## ordered Ge$_{0.4}$Si$_{0.6}$ in R3m, +2% biaxial strain in the (0001) plane
GFN1-xTB (tight binding) results
directionally averaged hole effective mass (harmonic mean): 0.281 m_0
strain energy: 8.814 meV/atom
half-trace of the in-plane stress tensor (compression negative): 2.972 GPa

## PbGe3SSe3 in Pm
DFT (LDA) results
directionally averaged hole effective mass (harmonic mean): 0.392 m_0

## NaMgBO3 in C2/c
r2SCAN+rVV10 results
remark: doubtful
directionally averaged hole effective mass (harmonic mean): 1.651 m_0

## Li$_{16}$Ta$_{2}$As$_{8}$O in R-3
WC results
directionally averaged hole effective mass (harmonic mean): 0.918 m_0